Simulation summary

A sheet of ReWS4 was studied in r2SCAN meta-GGA, where its density of states within about 0.2 eV of the Fermi energy equals 0.439 states/eV per atom. Within HSE06@PBE, Na6AsPS4Se4 [P1] (biaxially strained by +0.5% in the (001) plane) is found to have a calculated minimum direct band gap of 1.980 eV. Sc2ZnPb [P4/mmm] was studied in GGA-PBEsol, where its a equals 3.471 angstrom, its lattice parameter c equals 6.837 angstrom, its ρ_calc equals 7.306 g/cm3 and its mean distance to the closest neighbouring atom equals 2.950 angstrom. O1-NiO2 [P-3m1] was studied in PBE0, where its calculated minimum direct band gap equals 3.150 eV. Within HSE06@PBE, InHF2 [P4/mmm] is found to have a calculated band gap Eg of 2.33 eV. A sheet of ReSeTe (on the lattice of WSeTe) was studied in GGA-PBEsol, where its lowest zone-center optical phonon frequency (negative if imaginary) equals 98.50 cm⁻¹. Within GGA-PBEsol, Mn2IrFe [Fm-3m] (-1% strain applied along the [001] axis) is found to have a density of states within about 0.2 eV of the Fermi energy of 0.952 states/eV per atom, a ⟨vF⟩ of 2.940 10⁵ m/s, a spin polarization near EF of 80.35 % and a maximum local spin moment of 2.688 Bohr magnetons. Within rVV10, PbSb2S2Te2 [R-3m] is found to have a lowest zone-center optical phonon frequency (negative if imaginary) of 30.58 cm⁻¹.